monoclinic zirconia in P21/c, #14, chlorine substitutional on oxygen adjacent to an oxygen interstitial, charge +1, on the O site with 3 Zr at 2.05 to 2.16 Å, atom: Cl with 4 Zr at 2.45 to 2.93 Å and 10 O at 2.59 to 3.10 Å, part of the defect by PBEsol ΔSCF on r²SCAN geometries (remark: such values missed their lab check, which had only other elements) => core-level Cl 2p binding-energy shift (relative to Cl on O's site at charge +1) -0.10 eV
α-alumina in R-3c, #167, chlorine substitutional on oxygen adjacent to an aluminum vacancy, charge -2, atom: Cl with 3 Al at 2.17 to 2.31 Å and 7 O at 2.69 to 2.78 Å, part of the defect by HSE06 ΔSCF on r²SCAN geometries (remark: such values missed their lab check, which had only other elements) => core-level Cl 2p binding-energy shift (relative to Cl on O's site at charge +1) -2.53 eV